First-principles data

HSE03 predicts that rhombohedral Ta4Cr (R-3m) has an average volume per atom of 16.8 Å^3/atom.
rMS-RPBEl gives MgAu2Sn (Pm) (remark: doubtful: it includes the strain energy of another functional's geometry) an enthalpy of formation of -0.40 eV atom⁻¹.